{"compound": "tetragonal lead titanium oxide", "system": "Al interstitial", "method": "r²SCAN with HSE06 band edges", "remark": "a lower state may be missing", "no-phonon line energy for hole trapping by the defect in charge state +2 [eV]": 2.76, "structural relaxation energy after a defect of charge +2 captures a hole [eV]": 0.93, "average phonon energy for hole capture in charge state +2 [meV]": 76, "lower bound to the Huang-Rhys S factor for hole capture at a centre in charge state +2": 12.3, "ΔE_b (classical, nonradiative hole capture, q = +2) [eV]": 0.89, "emission FWHM at 300 K for hole capture in charge state +2 [eV]": 0.66}
{"compound": "zinc-blende SiC (3C, F-43m) with 3.7% Ga substitution on the C sublattice (1.8×10²¹ dopants/cm³)", "system": "neutral dopants arranged periodically, fixed undoped r2SCAN cell, without spin-orbit interaction", "method": "HSE06 on r²SCAN geometries", "remark": "not checked against measurements; the valence band edge is ill-defined", "computed mean energy of the second-lowest minority-spin impurity band in the gap (above the valence band edge) [eV]": 1.69, "computed bottom of the second-lowest minority-spin impurity band in the gap (above the valence band edge) [eV]": 1.20, "computed top of the second-lowest minority-spin impurity band in the gap (above the valence band edge) [eV]": 2.02, "filling of the second-lowest minority-spin impurity band in the gap [%]": 56, "share on Ga of the second-lowest minority-spin impurity band in the gap [%]": 31, "contribution of the neighbors of Ga to the second-lowest minority-spin impurity band in the gap [%]": 26}
{"compound": "F at the asymmetric 31° grain boundary (-5 -3 4)/(-3 2 1) in θ-CuAl2", "system": "lowest arrangement found, 3.63 solute atoms per nm²", "method": "r2SCAN meta-GGA", "remark": "not checked against measurements; the solute changed the boundary's structure; may depend on the cell's size", "mean segregation energy per solute atom (segregated state minus most stable site in bulk CuAl2) [eV]": -0.71}
{"compound": "La2Li2Si3", "space_group": "Cmcm, orthorhombic", "system": "r²SCAN geometry, a < c < b setting", "method": "GGA-PBEsol", "areal ballistic conductance for transport normal to the (111) plane [×10¹⁵ S/m²]": 0.115}
{"compound": "B6Nb5", "space_group": "Cmmm, orthorhombic", "system": "a < c < b", "method": "r2SCAN meta-GGA", "a-axis length [Å]": 3.154, "cell parameter along the b axis [Å]": 22.802, "unit cell dimension c [Å]": 3.305}
{"compound": "InGaZnO4 in the amorphous phase", "system": "In atom (bonded to 6 O; 3.94 Å from the defect) at an O vacancy holding one H (charge +1; as H on metal; the missing O was bonded to 1 In, 2 Ga and 1 Zn; nearest metals Zn at 2.0 Å, Ga at 2.2 Å, In at 2.3 Å, Zn at 3.3 Å and Ga at 3.4 Å)", "method": "LAK on r²SCAN geometries", "remark": "such values missed their lab check, which had only other elements; a learned potential made the glass; includes a lasting rearrangement of the glass", "C_Q (e²qQ/h) of ¹¹⁵In [MHz]": -185}
{"compound": "clean TiN(100)", "system": "MoF6 adsorbed on a full inhibitor layer of aniline (bound by aniline → C6H6N* + ½ H2; 4.5 per nm²), simulation cell cross-section 1.78 nm²", "method": "rev-vdW-DF2//r²SCAN+rVV10", "remark": "not checked against measurements; it binds more strongly between the inhibitors; the adsorbed precursor is ionized, so this holds only at about one per cell", "adsorption energy of the intact molecule, negative when bound [eV]": -0.90}
{"compound": "amorphous In-Ga-Zn oxide (In:Ga:Zn = 1:1:2)", "system": "Ga atom (bonded to 4 O; 2.72 Å from the defect) at interstitial H (charge +1; as a hydroxyl; nearest metals Ga at 2.3 Å, Zn at 2.4 Å, Ga at 2.7 Å, Zn at 2.9 Å and Ga at 3.6 Å)", "method": "r2SCAN meta-GGA", "remark": "not checked against measurements; a learned potential made the glass; without the cell's charged background, about 0.2 eV higher per unit of positive charge; with the core hole its sign may differ", "initial-state ΔBE(Ga 1s) vs. the Ga mean in the defect-free film [eV]": 0.10, "initial-state ΔBE(Ga 1s) vs. the same atom without the defect [eV]": 0.06}
{"compound": "Ru interstitial in a-Si3N4", "system": "+3 charge state, Fermi level at the middle of the gap, averaged over supercells using the most stable site in each", "method": "HSE06 on r²SCAN geometries", "remark": "not checked against measurements; a learned potential made the glass; the guest binds to a flaw of the glass in some cells", "incorporation energy relative to an isolated Ru atom [eV]": -0.40}
{"compound": "CH adsorbed on Ru(0001) precovered with 3.9 CO per nm²", "system": "1.02 nm² cell", "method": "r²SCAN+rVV10//rev-vdW-DF2", "remark": "the same calculation in rev-vdW-DF2 missed its lab check on clean surfaces", "formation energy (reference species: CH4(g), H2(g)) [eV]": 0.57, "ΔE_ads relative to the clean surface (positive = weaker adsorption) [eV]": 0.12}
{"compound": "beta-Ga2O3", "space_group": "C2/m", "system": "As on Ga's site, octahedral Ga site, charge +2, no free-carrier scattering, 1e20 defects/cm³, axes b < c < a", "method": "r²SCAN + T-matrix and Boltzmann transport", "remark": "this method missed its lab check on dopants that give free carriers; the defect's scattering is probably a little low", "κ_ph (∥ a, 300 K) [W m-1 K-1]": 13.4, "phonon thermal conductivity in the b direction at 300 K [W m-1 K-1]": 21.1, "phonon thermal conductivity normal to the (001) plane at 300 K [W m-1 K-1]": 17.3}
{"compound": "SF4 adsorbed on bare α-Al2O3(0001)", "system": "coverage 0.73 per nm², intact", "method": "r²SCAN+rVV10 in VASP", "remark": "not checked against measurements; partly dissociated, with a bond stretched by over 18%; at best metastable, as a reacted form is lower in r2SCAN+rVV10", "E_slab+ads − E_slab − E_ads,free [eV]": -2.02}
{"compound": "Si(111), with one Cl on each top Si atom, after replacing 7.8 Cl per nm² by F", "system": "1.15 nm² cell", "method": "r²SCAN+rVV10", "remark": "from a provisional projection", "ICOHP(F-Si), mean for added F bonded to 1 Si [eV]": -8.14, "ICOBI-derived mean bond order of F–Si bonds formed by added F having 1 Si in the first coordination shell": 0.67}
{"compound": "MoSi2-type CuHf2", "space_group": "I4/mmm, tetragonal", "system": "crystal structure from r2SCAN", "method": "HSE06 hybrid DFT", "average Fermi velocity [×10⁵ m/s]": 5.39}
{"compound": "reaction Rh(Me-amd)(CO)2(g) + 5/2 O3(g) → Rh(s) + CH3NC(CH3)NCH2(g) + 2 CO2(g) + 5/2 O2(g) + 1/2 H2O(g)", "system": "Me-amd: N,N'-dimethylacetamidinate", "method": "ωB97M-V with measured sublimation enthalpies", "remark": "this method missed its lab check", "ΔH_r at 298 K [eV]": -10.61}
{"compound": "amorphous SiO2 with 4.1 OH per nm²", "system": "reaction triazole → C2H2N3* + H* (by N-H scission, opening one of the surface's Si-O bonds; triazole = 1,2,4-triazole), 1.45 nm² cell", "method": "ωB97M-V//r²SCAN+rVV10", "remark": "r2SCAN+rVV10 missed its lab check on barriers; one patch of a glass that a learned potential made; the slab has a lower form", "energy barrier with respect to the adsorbed state [eV]": 1.56, "ΔE_TS (vs. separated reactants) [eV]": 0.31}
{"compound": "gaseous MgH(OMe)", "system": "name: hydrido(methoxo)magnesium", "method": "ωB97X-D3(BJ)", "center-to-ligand Mg-H separation [Å]": 1.689, "d(Mg–O) [Å]": 1.767, "H–Mg–O angle [deg]": 180}
{"compound": "4H-carborundum", "space_group": "P63mc, hexagonal", "system": "W interstitial, lowest-energy configuration for each charge state", "method": "r2SCAN meta-GGA", "remark": "not checked against measurements", "relaxation volume (charge state +1, electron reservoir at the VBM) [Å^3]": 15.7, "V_rel (q = +1, E_F = CBM) [Å^3]": 16.1, "rate of change of the formation energy with equibiaxial tensile strain in (001), charge +1, Fermi level at the top of the valence band [meV/%]": -548, "first derivative of the defect formation energy with respect to tensile strain, [100] uniaxial stress, q = +1, Fermi level pinned at the top of the valence band [meV/%]": -219}
{"compound": "amorphous In-Ga-O with In:Ga = 1:1", "system": "Ga atom (bonded to 4 O; 3.67 Å from the defect) at interstitial H (charge +1; as a hydroxyl; nearest metals In at 2.7 Å, In at 2.7 Å, Ga at 2.8 Å, In at 2.8 Å and In at 2.9 Å)", "method": "r2SCAN meta-GGA", "remark": "not checked against measurements; a learned potential made the glass; includes a lasting rearrangement of the glass; without the cell's charged background, about 0.2 eV higher per unit of positive charge; with the core hole its sign may differ", "initial-state ΔBE(Ga 1s) vs. the Ga mean in the defect-free film [eV]": -0.35, "initial-state ΔBE(Ga 1s) vs. the same atom without the defect [eV]": -0.12}
{"compound": "gaseous MgFCl", "system": "name: chlorofluoromagnesium", "method": "B2GP-PLYP-D3(BJ)//ωB97X-D3(BJ)", "remark": "not checked against measurements", "AIE [eV]": 11.46, "electron affinity at the fixed neutral geometry [eV]": 0.41, "electron affinity (adiabatic) [eV]": 0.90, "negative-ion vertical detachment energy [eV]": 1.61}
{"compound": "an O vacancy near the interface of amorphous Al2O3 on ZnO(11-20)", "system": "2.1 Å into the amorphous Al2O3 from interface 1, total charge +1, reaction: H in the O vacancy → the vacancy + H on a nearby anion", "method": "HISS", "remark": "one path at one site in one model; an end point may not be fully relaxed; not checked against measurements", "forward reaction barrier [eV]": 2.98}
{"compound": "pre-reaction complex for the gas-phase abstraction reaction NbF5 + CH3 → NbF4 + CH3F", "system": "doublet spin state", "method": "ωB97M-V//ωB97X-D3(BJ)", "remark": "not checked against measurements", "enthalpy change from the free reactants at 298 K [kJ/mol]": -21.2}
{"compound": "layered hexagonal (held flat) Al0.67Sc0.33N with P on 8.33% of the anion sites", "system": "unstressed, disorder represented by a single Al32Sc16P4N44 quasirandom cell", "method": "DFT-LDA", "remark": "not checked against measurements", "a-axis lattice parameter [Å]": 3.455, "c-axis length [Å]": 4.351}
{"compound": "vacuum-separated Hf0.5Zr0.5O2 (100) slab containing 6 cation planes and constructed from the antipolar orthorhombic structure (space group Pbca)", "system": "indexing cell 10.0 × 5.2 × 5.1 Å, alternate-plane Hf/Zr order, substitution per face: 2 NH for O per 27 Å²", "method": "HSE06 on r²SCAN+rVV10 geometries", "remark": "not checked against measurements; sensitive to the arrangement of H; the k-mesh can miss a band edge", "electron affinity measured from the bulk E_C to the mean of the two surface vacuum levels [eV]": 1.36}
{"compound": "cubic diamond (carbon)", "system": "substitutional Cd atom, net charge -2 per defect, number density 1 x 10^20/cm^3, scattering by free charge carriers excluded", "method": "r²SCAN + T-matrix and Boltzmann transport", "remark": "this method missed its lab check on dopants that give free carriers", "average rate of phonon scattering by defects at 4 THz [ns⁻¹]": 11, "average rate of phonon scattering by defects at 6 THz [ns⁻¹]": 1300, "average rate of phonon scattering by defects at 8 THz [ns⁻¹]": 93, "average rate of phonon scattering by defects at 12 THz [ns⁻¹]": 61, "average rate of phonon scattering by defects at 16 THz [ns⁻¹]": 120, "average rate of phonon scattering by defects at 24 THz [ns⁻¹]": 120}
{"compound": "H interstitial in an amorphous In-Zn mixed oxide (In:Zn = 5:1 by moles of metal)", "system": "charge -1 (hydroxyl), O–In bond lengths 2.24, 2.30 and 2.32 Å, H to next O 2.41 Å", "method": "r2SCAN meta-GGA", "remark": "a learned potential made the glass; this method's wavenumbers just missed their lab check", "harmonic vibrational frequency of the O-H stretch [cm^-1]": 3611, "bond length d(O-H) [Å]": 0.973, "Bader atomic charge of H [e]": 0.59}
{"compound": "ordinary Al–O bond in the vicinity of the interface of amorphous Al2O3 on amorphous In3GaZn2O8", "system": "2.8 Å into the amorphous Al2O3 from interface 2, total charge 0, reaction: Al-O + H2O → Al-OH + H-O", "method": "RPBE", "remark": "one path at one site in one model; the bonds that change differ from those named; may include a change elsewhere in the stack; not checked against measurements", "forward reaction barrier [eV]": 0.67, "reverse energy barrier [eV]": 0.18, "reaction energy [eV]": 0.49}
{"compound": "ZrCuSi", "space_group": "Pnma", "system": "r2SCAN structure, axes b < a < c", "method": "LAK + Boltzmann transport with a constant mean free path", "remark": "the same calculation in r2SCAN missed its lab check", "effective carrier density derived from the magnitude of the averaged Hall coefficient at 295 K [×10²² cm⁻³]": 2.14, "Hall mobility per nm of mean free path at 295 K [cm²/Vs]": 1.49}
{"compound": "O vacancy near the monoclinic-HfO2(001)/amorphous-SiO2 interface", "system": "0.2 Å into the monoclinic HfO2 from interface 1, total charge +2, reaction: H in the O vacancy + H on a nearby anion → the vacancy + H2", "method": "HISS", "remark": "one path at one site in one model; the bonds that change differ from those named; may include a change elsewhere in the stack; not checked against measurements", "reaction energy [eV]": -1.58}
{"compound": "gas-phase ligand-exchange intermediate (reactants BBr3 + AlCl3, products BBr2Cl + AlBrCl2)", "system": "S = 0, new bonds formed and old bonds not yet broken", "method": "ωB97X-D3(BJ)", "Al–Br separation for the bond created by the reaction [Å]": 2.38, "MBO(Al–Br) for the bond formed during the reaction": 0.76}
{"compound": "bare Ru(0001) surface relative to amorphous HfO2 with 6.7 OH nm⁻²", "system": "initial uptake of HfI4 after the inhibitor 3-hexyne (100 Pa; a layer with a one-molecule gap in each cell wherever it stays), at 10 Pa precursor", "method": "transition-state theory on optB88-vdW//r²SCAN+rVV10 (no better than guessing on published processes)", "remark": "r2SCAN+rVV10 missed its lab check on sticking probabilities; first steps on ideal surfaces, not a film's selectivity; one patch of a glass that a learned potential made; this approach missed its lab check on selectivity; uptake on HfO2 may be too high; uptake on Ru(0001) is rough", "log10 of the uptake selectivity for Ru(0001) over HfO2 (ratio of rates) at 150 °C": -3.9, "log10 of the uptake selectivity for Ru(0001) over HfO2 (ratio of rates) at 250 °C": -4.0, "log10 of the uptake selectivity for Ru(0001) over HfO2 (ratio of rates) at 350 °C": -4.1}
{"compound": "P21/c ZrO2 with 6.25% of the cations replaced by B, charge-balanced by O vacancies at 1.56% site concentration", "system": "unstressed, disorder represented by a single Zr30B2O63 quasirandom cell", "method": "r2SCAN meta-GGA", "remark": "not checked against measurements", "shortest edge length of the pseudo-cubic unit cell [Å]": 5.156, "length of the middle pseudocubic axis [Å]": 5.186, "longest edge of the pseudocubic cell [Å]": 5.353}